First-principles data

Q: What does HSE06 ΔSCF on r2SCAN geometries give for an In atom (with a share of the trapped electrons; neighbours O at 2.06, 2.08, 2.29, 2.29 and 2.55 Å; nearest metal In at 2.83 Å; 2.67 Å from the defect) at interstitial H (charge -1; as a hydroxyl; nearest metals Ga at 2.5 Å, In at 2.6 Å, In at 2.7 Å, Ga at 2.8 Å and In at 3.5 Å) in amorphous In-Ga oxide (In:Ga = 2:1) (remark: not checked against measurements; a learned potential made the glass; it may ionize in a larger cell; metals trap two of the electrons, and in HSE06 such forms are almost never as stable as charge +1; without the cell's charged background, about 0.2 eV higher per unit of positive charge)?
A: The core-level In 3d binding-energy shift (relative to its element's mean in the defect-free film) is -0.44 eV.

Task: estimate the r2SCAN ΔSCF result for an In atom (neighbours O at 2.11, 2.12, 2.16, 2.19 and 2.20 Å; nearest metal Ga at 3.18 Å) in a-In-Ga-O (cation ratio In:Ga = 1:5) (undefected host, quenched structure no. 7) (remark: not checked against measurements; a learned potential made the glass).
Answer: core-level In 3d binding-energy shift (relative to its element's mean in the defect-free film) -0.09 eV

Task: estimate the LAK ΔSCF on r2SCAN geometries result for an In atom (with a share of the trapped electrons; neighbours O at 2.10, 2.17, 2.24, 2.37 and 2.49 Å; nearest metal In at 3.07 Å; 1.82 Å from the defect) at an O vacancy with one H 2.2 Å away (charge -1; as H on metal; the missing O was bonded to 2 In and 1 Zn; the metals nearest to the vacant site are In at 1.6 Å, In at 1.8 Å, Zn at 2.3 Å, In at 3.2 Å and In at 3.3 Å) in a-In-Zn-O (cation ratio In:Zn = 1:1) (remark: not checked against measurements; a learned potential made the glass; the structure isn't a minimum in HSE06; it may ionize in a larger cell; metals trap two of the electrons, and in HSE06 such forms are almost never as stable as charge +1; without the cell's charged background, about 0.2 eV higher per unit of positive charge).
Answer: core-level In 3d binding-energy shift (relative to its element's mean in the defect-free film) -0.03 eV

Q: What does HSE06 ΔSCF on r2SCAN geometries give for an In atom (neighbours O at 2.05, 2.08, 2.09, 2.14 and 2.29 Å; nearest metal Ga at 3.03 Å; 2.59 Å from the defect) at an O vacancy (charge +2; the missing O was bonded to 1 In, 1 Ga and 1 Zn; nearest metals Zn at 1.8 Å, Ga at 2.0 Å, In at 2.6 Å, In at 3.3 Å and In at 3.4 Å) in amorphous oxide with a metal composition of In:Ga:Zn = 3:1:2 (remark: not checked against measurements; a learned potential made the glass; the structure isn't a minimum in HSE06; without the cell's charged background, about 0.2 eV higher per unit of positive charge)?
A: The core-level In 3d binding-energy shift (relative to its element's mean in the defect-free film) is 0.33 eV.

Task: estimate the LAK ΔSCF on r2SCAN geometries result for an In atom (with a share of the trapped electrons; neighbours O at 2.16, 2.22, 2.27 and 2.33 Å; nearest metal In at 2.83 Å; 3.34 Å from the defect) at interstitial H (charge -1; as a hydroxyl; nearest metals In at 2.5 Å, In at 2.6 Å, In at 2.8 Å, In at 2.8 Å and In at 3.0 Å) in In2O3 with an amorphous structure (remark: not checked against measurements; a learned potential made the glass; it may ionize in a larger cell; metals trap two of the electrons, and in HSE06 such forms are almost never as stable as charge +1; includes a lasting rearrangement of the glass; without the cell's charged background, about 0.2 eV higher per unit of positive charge).
Answer: core-level In 3d binding-energy shift (relative to its element's mean in the defect-free film) -0.33 eV

Q: What does HSE06 ΔSCF on r2SCAN geometries give for an In atom (with a share of the trapped electrons; neighbours O at 2.05, 2.17, 2.19 and 2.40 Å; nearest metal In at 2.94 Å; 1.55 Å from the defect) at an O vacancy (charge 0; the missing O was bonded to 2 In and 1 Zn; nearest metals In at 1.5 Å, In at 1.9 Å, Zn at 2.1 Å, Zn at 3.6 Å and In at 3.6 Å) in a-In-Zn-O (cation ratio In:Zn = 2:1) (remark: not checked against measurements; a learned potential made the glass; includes a lasting rearrangement of the glass)?
A: The core-level In 3d binding-energy shift (relative to its element's mean in the defect-free film) is -0.30 eV.

Q: What does r2SCAN ΔSCF give for an In atom (neighbours O at 2.09, 2.10, 2.13, 2.14, 2.26 and 2.28 Å; nearest metal Ga at 2.99 Å) in a-In-Ga-O (cation ratio In:Ga = 1:1) (undefected host, quenched structure no. 5) (remark: not checked against measurements; a learned potential made the glass)?
A: The core-level In 3d binding-energy shift (relative to its element's mean in the defect-free film) is -0.74 eV.

Task: estimate the LAK ΔSCF on r2SCAN geometries result for an In atom (neighbours O at 2.02, 2.05, 2.11, 2.22 and 2.23 Å; nearest metal In at 3.26 Å; 2.85 Å from the defect) at interstitial H (charge +1; as a hydroxyl; nearest metals In at 2.6 Å, In at 2.8 Å, In at 2.9 Å, In at 2.9 Å and In at 3.1 Å) in a-In-Zn-O (cation ratio In:Zn = 5:1) (remark: not checked against measurements; a learned potential made the glass; without the cell's charged background, about 0.2 eV higher per unit of positive charge).
Answer: core-level In 3d binding-energy shift (relative to its element's mean in the defect-free film) 0.26 eV

Task: estimate the r2SCAN ΔSCF result for an In atom (neighbours O at 2.08, 2.11, 2.17, 2.18, 2.26 and 2.28 Å; nearest metal In at 3.09 Å; 2.71 Å from the defect) at interstitial H (charge +1; as a hydroxyl; nearest metals In at 2.7 Å, In at 2.8 Å, Zn at 2.9 Å, Zn at 2.9 Å and Ga at 3.1 Å) in amorphous In-Ga-Zn oxide (In:Ga:Zn = 1:1:2) (remark: not checked against measurements; a learned potential made the glass; without the cell's charged background, about 0.2 eV higher per unit of positive charge).
Answer: core-level In 3d binding-energy shift (relative to its element's mean in the defect-free film) -0.29 eV

Task: estimate the LAK ΔSCF on r2SCAN geometries result for an In atom (with a share of the trapped electrons; neighbours O at 2.19, 2.21, 2.26, 2.29 and 2.44 Å; nearest metal Ga at 2.58 Å; 2.74 Å from the defect) at interstitial H (charge -1; as a hydroxyl; nearest metals Ga at 2.4 Å, In at 2.7 Å, Ga at 2.8 Å, Ga at 3.1 Å and Ga at 3.2 Å) in a-In-Ga-O (cation ratio In:Ga = 1:2) (remark: not checked against measurements; a learned potential made the glass; metals trap two of the electrons, and in HSE06 such forms are almost never as stable as charge +1; includes a lasting rearrangement of the glass; without the cell's charged background, about 0.2 eV higher per unit of positive charge).
Answer: core-level In 3d binding-energy shift (relative to its element's mean in the defect-free film) -0.46 eV

Task: estimate the LAK ΔSCF on r2SCAN geometries result for an In atom (neighbours O at 2.10, 2.15, 2.15, 2.17, 2.36 and 2.36 Å; nearest metal Ga at 3.00 Å) in amorphous oxide with a metal composition of In:Ga:Zn = 3:2:1 (undefected host, quenched structure no. 8) (remark: not checked against measurements; a learned potential made the glass).
Answer: core-level In 3d binding-energy shift (relative to its element's mean in the defect-free film) 0.13 eV

Q: What does HSE06 ΔSCF on r2SCAN geometries give for an In atom (neighbours O at 2.04, 2.13, 2.18, 2.20, 2.33 and 2.63 Å; nearest metal Ga at 3.21 Å) in amorphous oxide with a metal composition of In:Ga:Zn = 2:3:1 (undefected host, quenched structure no. 4) (remark: not checked against measurements; a learned potential made the glass)?
A: The core-level In 3d binding-energy shift (relative to its element's mean in the defect-free film) is 0.08 eV.

Task: estimate the r2SCAN ΔSCF result for an In atom (with a share of the trapped electrons; neighbours O at 2.22, 2.25, 2.29 and 2.44 Å; nearest metal Ga at 2.60 Å; 2.46 Å from the defect) at an O vacancy holding one H (charge -1; as H on metal; the missing O was bonded to 4 In; nearest metals In at 2.2 Å, In at 2.3 Å, In at 2.5 Å, In at 2.6 Å and Ga at 3.5 Å) in amorphous oxide with a metal composition of In:Ga:Zn = 3:1:1 (remark: not checked against measurements; a learned potential made the glass; it may ionize in a larger cell; metals trap two of the electrons, and in HSE06 such forms are almost never as stable as charge +1; without the cell's charged background, about 0.2 eV higher per unit of positive charge).
Answer: core-level In 3d binding-energy shift (relative to its element's mean in the defect-free film) -0.16 eV

Task: estimate the LAK ΔSCF on r2SCAN geometries result for an In atom (with a share of the trapped electrons; neighbours O at 2.04, 2.23, 2.25, 2.37 and 2.39 Å; nearest metal In at 2.87 Å; 1.96 Å from the defect) at an O vacancy (charge 0; the missing O was bonded to 3 In and 1 Ga; nearest metals In at 1.8 Å, In at 2.0 Å, Ga at 2.1 Å, In at 2.7 Å and Ga at 3.7 Å) in a-In-Ga-O (cation ratio In:Ga = 3:1) (remark: not checked against measurements; a learned potential made the glass; it may ionize in a larger cell).
Answer: core-level In 3d binding-energy shift (relative to its element's mean in the defect-free film) -0.72 eV

Task: estimate the LAK ΔSCF on r2SCAN geometries result for a metal with a share of the trapped electrons at an O vacancy holding one H (charge -1; with two electrons trapped on metals) in InGaZnO4 with an amorphous structure (remark: not checked against measurements; a learned potential made the glass; without the cell's charged background, about 0.2 eV higher per unit of positive charge; most sites may ionize in a larger cell; some sites aren't minima in HSE06; some sites include a lasting rearrangement of the glass; most sites are probably less stable than at charge +1).
Answer: core-level In 3d binding-energy shift (relative to its element's mean in the defect-free film, mean over 50 sites where that is In) -0.46 eV, core-level In 3d binding-energy shift (relative to its element's mean in the defect-free film, lowest of 50 sites where that is In) -1.22 eV, core-level In 3d binding-energy shift (relative to its element's mean in the defect-free film, highest of 50 sites where that is In) 0.44 eV, core-level In 3d binding-energy shift (relative to its element's mean in the defect-free film, mean over the 14 sites where it's bonded to 3 O) -0.37 eV, core-level In 3d binding-energy shift (relative to its element's mean in the defect-free film, mean over the 22 sites where it's bonded to 4 O) -0.53 eV and core-level In 3d binding-energy shift (relative to its element's mean in the defect-free film, mean over the 4 sites where it's bonded to 4 O and 1 H) -0.56 eV

Q: What does PBEsol ΔSCF on HSE06 geometries give for an In atom (bonded to 4 O at 2.15 to 2.28 Å; 1.9 Å from the defect's centre; 4.1 Å into the amorphous InGaZn4O7 from the interface) at an O vacancy (charge 0; 5.5 Å into the amorphous InGaZn4O7 from the interface) in a stack of amorphous InGaZn4O7 with an amorphous HfO2 overlayer (remark: atoms' shifts narrowly missed their lab check; one small model of the interface)?
A: The core-level In 3d binding-energy shift (relative to the mean line inside the amorphous InGaZn4O7 without the defect) is -0.01 eV, the initial-state part of the In 3d shift (relative to the mean line inside the amorphous InGaZn4O7 without the defect) is 0.41 eV and the final-state (screening) part of the In 3d shift (relative to the mean line inside the amorphous InGaZn4O7 without the defect) is -0.42 eV.

Task: estimate the LAK ΔSCF on r2SCAN geometries result for an In atom (neighbours O at 2.08, 2.19, 2.20, 2.28, 2.29 and 2.48 Å; nearest metal Zn at 3.05 Å) in amorphous In-Ga-Zn oxide (In:Ga:Zn = 2:1:3) (defect-free, quenched sample 6) (remark: not checked against measurements; a learned potential made the glass).
Answer: core-level In 3d binding-energy shift (relative to its element's mean in the defect-free film) 0.28 eV

Task: estimate the LAK ΔSCF on r2SCAN geometries result for an In atom (neighbours O at 2.03, 2.06, 2.10, 2.17 and 2.36 Å; nearest metal Zn at 3.00 Å; 1.95 Å from the defect) at an O vacancy (charge +2; the missing O was bonded to 2 In and 2 Zn; nearest metals Zn at 1.9 Å, In at 1.9 Å, Zn at 2.0 Å, In at 2.5 Å and Zn at 3.0 Å) in a-In-Zn-O (cation ratio In:Zn = 1:2) (remark: not checked against measurements; a learned potential made the glass; without the cell's charged background, about 0.2 eV higher per unit of positive charge).
Answer: core-level In 3d binding-energy shift (relative to its element's mean in the defect-free film) 0.32 eV

Task: estimate the LAK ΔSCF on r2SCAN geometries result for an In atom (with a share of the trapped electrons; neighbours O at 2.09, 2.09, 2.29 and 2.30 Å; nearest metal In at 2.84 Å; 2.01 Å from the defect) at an O vacancy holding one H (charge -1; as H on metal; the missing O was bonded to 2 In and 2 Zn; nearest metals In at 1.6 Å, In at 2.0 Å, Zn at 2.1 Å, Zn at 3.2 Å and Zn at 3.5 Å) in amorphous oxide with a metal composition of In:Ga:Zn = 5:1:3 (remark: not checked against measurements; a learned potential made the glass; metals trap two of the electrons, and in HSE06 such forms are almost never as stable as charge +1; without the cell's charged background, about 0.2 eV higher per unit of positive charge).
Answer: core-level In 3d binding-energy shift (relative to its element's mean in the defect-free film) -0.56 eV

Q: What does PBEsol ΔSCF on HSE06 geometries give for an In atom (bonded to 3 O at 2.30 to 2.34 Å; 2.8 Å from the defect's centre; 0.1 Å into the amorphous InGaZnO4 from the interface) at an O vacancy (charge 0; 1.9 Å into the amorphous HfO2 from the interface) in a stack of amorphous InGaZnO4 with an amorphous HfO2 overlayer (remark: atoms' shifts narrowly missed their lab check; one small model of the interface; includes a wider rearrangement of the stack; atoms move off their sites; the carrier is trapped on other atoms nearby)?
A: The core-level In 3d binding-energy shift (relative to the mean line inside the amorphous InGaZnO4 without the defect) is -0.75 eV, the initial-state part of the In 3d shift (relative to the mean line inside the amorphous InGaZnO4 without the defect) is -0.23 eV and the final-state (screening) part of the In 3d shift (relative to the mean line inside the amorphous InGaZnO4 without the defect) is -0.52 eV.

Q: What does r2SCAN ΔSCF on HSE06 geometries give for an In atom (bonded to 5 O at 2.00 to 2.36 Å; 2.2 Å from the defect's centre; 0.2 Å into the amorphous Al2O3 from the interface) at an O vacancy (charge +2; 1.1 Å into the amorphous In3GaZn2O8 from the interface) in a stack of amorphous In3GaZn2O8 with an amorphous Al2O3 overlayer (remark: atoms' shifts narrowly missed their lab check; one small model of the interface; includes a wider rearrangement of the stack; includes this model's interface dipole)?
A: The core-level In 3d binding-energy shift (relative to the mean line inside the amorphous In3GaZn2O8 without the defect) is 1.00 eV.

Q: What does r2SCAN ΔSCF give for an In atom (with a share of the trapped electrons; neighbours O at 2.19, 2.27, 2.28 and 2.29 Å; nearest metal Zn at 2.55 Å; 2.57 Å from the defect) at interstitial H (charge -1; as a hydroxyl; nearest metals In at 2.6 Å, Zn at 2.7 Å, In at 2.7 Å, Zn at 2.9 Å and Zn at 2.9 Å) in amorphous In-Zn oxide (In:Zn = 1:3) (remark: not checked against measurements; a learned potential made the glass; it may ionize in a larger cell; metals trap two of the electrons, and in HSE06 such forms are almost never as stable as charge +1; includes a lasting rearrangement of the glass; without the cell's charged background, about 0.2 eV higher per unit of positive charge)?
A: The core-level In 3d binding-energy shift (relative to its element's mean in the defect-free film) is -0.35 eV.

Task: estimate the LAK ΔSCF on r2SCAN geometries result for an In atom (neighbours O at 2.10, 2.14, 2.15, 2.16 and 2.17 Å; nearest metal Zn at 3.14 Å; 3.8 Å from the defect) at interstitial H (charge +1; as a hydroxyl; nearest metals Zn at 2.5 Å, In at 2.6 Å, Zn at 2.7 Å, Ga at 2.9 Å and Zn at 2.9 Å) in amorphous oxide with a metal composition of In:Ga:Zn = 2:1:1 (remark: not checked against measurements; a learned potential made the glass; includes a lasting rearrangement of the glass; without the cell's charged background, about 0.2 eV higher per unit of positive charge).
Answer: core-level In 3d binding-energy shift (relative to its element's mean in the defect-free film) 0.11 eV